Simulation summary

Ti2SnO6 (space group P-31m)
functional: GGA-PBEsol
elastic constant C13: 144.0 GPa
elastic constant C33: 276.1 GPa
elastic constant C44: 123.6 GPa
Poisson's ratio (Hill average): 0.275
longitudinal speed of sound in a polycrystal: 8.200 km/s
transverse speed of sound in a polycrystal: 4.568 km/s

O6RuTeTl (space group No. 149)
functional: GGA-PBEsol
elastic constant C13: 15.14 GPa
elastic constant C33: 13.30 GPa
elastic constant C44: 28.43 GPa
largest spin moment on one atom: 0.850 μB
Poisson's ratio (Hill average): 0.205
longitudinal speed of sound in a polycrystal: 3.448 km/s